First-principles data

gaseous BiCl2(NHtBu) was studied in PBE0-D3(BJ), where its dipole moment equals 3.95 D, its HOMO energy equals -7.16 eV, its computed HOMO-LUMO gap equals 5.44 eV, its zero-point energy equals 366.9 kJ/mol, its standard entropy at 298 K equals 462 J/(mol K) and its harmonic wavenumber of the strongest infrared band equals 1250 cm-1. Within ωB97X-D3(BJ), gaseous W(OSiH2OSiH2Cl)Cl4 is found to have a dipole moment of 2.80 D.